r²SCAN predicts that the (100) surface of Co2B (Pnma) (ending in half a plane of Co over Co) has an E_vac − E_F of 4.42 eV.